AlGa3P4 in P-43m by GFN1-xTB (tight binding) → alloy formation enthalpy from the F-43m parent compounds GaP and AlP -34.40 meV/atom
Al3GaP4 in P-43m, #215 by GFN1-xTB (tight binding) → alloy formation enthalpy from the F-43m parent compounds GaP and AlP -35.15 meV/atom